Computed values

ordered In4Se1.25S1.75 (space group Pm) by GGA-PBE (remark: doubtful: it includes the strain energy of another functional's geometry) → formation energy referenced to the Pnnm phases of In4Se3 and In4S3 3.425 meV per atom
ordered In4Se2.75S0.25 (space group Pm) by DFT-LDA → formation energy referenced to the Pnnm phases of In4Se3 and In4S3 1.785 meV per atom